TaGaCo2 (I4/mmm) was studied in GGA-PBEsol (remark: doubtful: the cell and its end members may not have kept one structure), where its energy of mixing from TaCo3 and TaGa3 in the I4/mmm structure equals -181.1 meV/atom.